First-principles data

We ran r2SCAN on Cl at the Σ7 (321)[-111] symmetric tilt grain boundary in fcc Ir (substituting on the most compressed Ir site, one solute atom per 0.83 nm²) (remark: this method missed its lab check) and found that its segregation energy from a substitutional site in bulk Ir (negative if bound) is -0.04 eV.